[DFT-r2SCAN] LuHf2Pt3Sn2Bi (Imm2), (100)-oriented surface: surface energy = 1.63 J/m^2